Calculated properties

- Hf₄I₂MgN₆Zn [I4/mmm, tetragonal]: r²SCAN E_mix (ref. MgHf₂N₃I and ZnHf₂N₃I, both P4/mmm) -0.289 meV atom⁻¹